Simulation summary

We ran PET-OMAD-S (machine-learned potential) on AsGa₃In₃P₃Sb₂ in Cm and found that its VRH shear modulus G is 28.31 GPa, its Young's modulus (Voigt–Reuss–Hill average) is 72.85 GPa, its maximum phonon frequency at Γ (simulation cell) is 338.4 1/cm, its energy of mixing ΔE_mix (reference states: InGaPAs and InGaPSb, both in space group P1) is -6.429 meV/atom, its VRH Poisson's ratio is 0.287 and its Vickers hardness (empirical model) is 4.275 GPa.
We ran r2SCANh on CdNaP in P6₃mc and found that its computed widest gap in the density of states around E_F is 1.009 eV and its computed HOMO-LUMO energy gap ΔE_HL is 1.009 eV.
We ran LAK on a sheet of cadmium fluoride and found that its ionization energy is 9.32 eV.
When O₂PbSTi in P4mm is calculated with DFT-PBE, the lattice constant a is 3.836 Å and the unit cell dimension c is 5.830 Å.
When InMg₂Zn in Imm2 is calculated with DFT-r2SCAN, the atomic volume is 20.9 Å3/atom.
We ran r2SCAN+SOC on a (001) film of NiSi (about 8 Å thick) and found that its E_vac − E_F is 4.43 eV.
We ran DFT-PBE on the (100) surface of Hf4TiC5 in C2/m (9.3 Å film) and found that its density of states N(E) averaged over approximately E_F ± 0.2 eV is 0.500 states/eV per atom.
When rocksalt sodium fluoride is calculated with r2SCAN+D3(BJ), the computed energy gap is 7.71 eV. In the lab, it shows a band gap of 11.5 eV (approximate value).
When wurtzite boron phosphide (10-10) (film thickness 8.3 Å) is calculated with DFT-r2SCAN, the CBM depth below vacuum is 4.40 eV.
When the (0001) surface of A-type Y2O3 in P-3m1 (5.9 Å film) is calculated with HSE06@PBE, the computed minimum direct band gap is 5.737 eV. In the lab, bulk Y2O3 (Ia-3) shows a band gap of 5.6 eV (approximate value).
When a neutral Si vacancy (next to 4 Si) in SnSi3 in P3m1 (36-atom cell) is calculated with DFT-r2SCAN (remark: doubtful), the total spin moment m_s of the cell is 0.479 Bohr magnetons and the maximum local spin moment is 0.098 Bohr magnetons.
We ran PET-OMat-S (machine-learned potential) on CdMg₄Te₈Zn₃ in R3m and found that its B_0 is 36 GPa.